First-principles data

orthorhombic PtPdSi₂ (platinum palladium silicide) [Pmn2₁]
functional: PET-OMAD-S (machine-learned potential)
ΔE_f: -0.69 eV atom⁻¹